DFT results

Task: estimate the DFT (r2SCAN) result for tetragonal NaTl₂Bi [P4₂/mmc].
Answer: average volume per atom 30.0 Å3/atom

Q: What does DFT (PBEsol) give for orthorhombic U₃Ir₄Ge₄ [Immm]?
A: The density ρ is 14.93 g/cm^3 and the density of states at the Fermi level is 1.47 per eV per atom.

Q: What does DFT (r2SCAN) give for orthorhombic Rb₂AgNbS₄ [Fddd]?
A: The net spin moment is 0.00 Bohr magnetons per atom.

Task: estimate the r2SCAN linear response, mean field result for BaNi2F6 [P4/mmm].
Answer: molecular-field Néel point from a linear-response calculation 351 K

Task: estimate the DFT (r2SCAN) result for hexagonal Zr₅Cu₃ [P6₃/mcm].
Answer: density ρ 7.13 g/cm^3, energy above the convex hull of competing phases 95 meV/atom, cohesion energy 5.06 eV/atom and density of states at the Fermi level 1.14 per eV per atom

Task: estimate the PBEsol, harmonic result for triclinic PtBrCl [P1̄].
Answer: lowest Γ-point optical phonon frequency (PBEsol, negative if imaginary) 33 cm^-1, ω_max(Γ) (PBEsol, no NAC) 327 cm^-1, PBEsol frequency of the softest cell-doubling mode (negative values denote imaginary modes) -28 cm^-1, largest imaginary phonon frequency from PBEsol (shown as negative, 0 if none) -28 cm^-1 and upper edge of the PBEsol phonon spectrum 340 cm^-1

Q: What does DFT (r2SCAN) give for tetragonal Nb₃Mn₈Zn₂Al₃ [I4/mmm]?
A: The energy of the lowest non-ferromagnetic order relative to the ferromagnetic state is 105 meV per magnetic atom.

Task: estimate the DFT (PBE) result for monoclinic ScCr₂Te₄ [C2/m].
Answer: site magnetic moment (max.) 3.25 Bohr magnetons, magnetization 0.44 T, absolute DOS spin polarization at EF 75 % and energy of the lowest non-ferromagnetic order relative to the ferromagnetic state 35 meV per magnetic atom

Q: What does r2SCAN+rVV10 give for CuICl [Cm]?
A: The theoretical lowest direct bandgap is 0.60 eV.

Task: estimate the r2SCAN+U result for Na5Co2F12 [P1].
Answer: enthalpy of formation -2.55 eV/atom

Q: What does r2SCAN+U+rVV10 give for orthorhombic Rb₂MnCl₅ [Cmcm]?
A: The enthalpy of formation is -1.81 eV/atom.

Task: estimate the DFT (r2SCAN) result for Ag2BaHg2O4 [P4/nbm].
Answer: enthalpy of formation -0.95 eV/atom

Q: What does DFT (r2SCAN) give for triclinic K₃LiBe₇F₁₈ [P1̄]?
A: The enthalpy of formation is -3.38 eV/atom.

Task: estimate the r2SCAN+U result for Li2FeF4 [P21/c].
Answer: density ρ 3.00 g/cm^3 and energy above the convex hull of competing phases 50 meV/atom

Q: What does DFT (r2SCAN) give for tetragonal Pd₂Pb₁₃Bi₂ [I4/m]?
A: The average volume per atom is 30.3 Å3/atom.

Task: estimate the DFT (r2SCAN) result for tetragonal CaBeC [P4₂/mmc].
Answer: average volume per atom 14.8 Å3/atom

Task: estimate the r2SCAN+rVV10 result for trigonal EuIBr [P3m1].
Answer: enthalpy of formation -2.05 eV/atom

Q: What does DFT (PBE) give for CsAuBr4 [P21/c]?
A: The enthalpy of formation is -0.81 eV/atom.

Q: What does HSEsol give for tetragonal ZnAl₂Te₄ [I4̄]?
A: The enthalpy of formation is -0.58 eV/atom.

Q: What does DFT (r2SCAN) give for hexagonal TiS [P6̄m2]?
A: The density ρ is 4.47 g/cm^3, the cohesion energy is 5.47 eV/atom and the density of states at the Fermi level is 0.15 per eV per atom.
Experiment gives TiS (rhombohedral, high temperature form) a density of 4.5 g/cm³.

Q: What does DFT (r2SCAN) give for Mn5Si3-type Zr₅Si₃ [P6₃/mcm]?
A: The theoretical electronic band gap is 0.00 eV.
In the lab, it shows a band gap of 0 eV (a metal, no gap).

Q: What does DFT (r2SCAN) give for monoclinic BaMn₇O₁₂ [Pm]?
A: The net spin moment is 0.05 Bohr magnetons per atom.

Q: What does r2SCAN+rVV10 give for orthorhombic BaMgSi [Pnma]?
A: The net spin moment is 0.00 Bohr magnetons per atom.

Q: What does DFT (r2SCAN) give for trigonal Ni₂UO₆ [P312]?
A: The net spin moment is 0.22 Bohr magnetons per atom.

Q: What does DFT (r2SCAN) give for kieserite-type MgSeO₄·H₂O [C2/c]?
A: The bulk modulus is 51 GPa.

Q: What does r2SCAN+rVV10 give for rhombohedral CaGe₃Br₈ [R3̄m]?
A: The net spin moment is 0.00 Bohr magnetons per atom.

Task: estimate the DFT (PBE) result for tetragonal LaIrGe [P4/nmm].
Answer: density ρ 10.03 g/cm^3, energy above the convex hull of competing phases 38 meV/atom, cohesion energy 5.89 eV/atom and density of states at the Fermi level 0.51 per eV per atom

Q: What does DFT (r2SCAN) give for trigonal MgMn₂P₂ [P3̄m1]?
A: The enthalpy of formation is -0.65 eV/atom.

Q: What does DFT (r2SCAN) give for tetragonal Rb₂K₄Te₃ [I4/mmm]?
A: The density ρ is 2.75 g/cm^3, the energy above the convex hull of competing phases is 12 meV/atom and the cohesion energy is 2.52 eV/atom.

Q: What does DFT (r2SCAN) give for YbScIr4 [F-43m]?
A: The enthalpy of formation is -0.76 eV/atom.

Task: estimate the r2SCAN+rVV10 result for NaUF6 [R-3].
Answer: average volume per atom 15.5 Å3/atom

Task: estimate the DFT (r2SCAN) result for bridgmanite (MgSiO₃) [Pnma].
Answer: density ρ 4.10 g/cm^3, energy above the convex hull of competing phases 201 meV/atom and cohesion energy 5.85 eV/atom
In experiments on it, the density is 4.098 g/cm³ (distorted perovskite).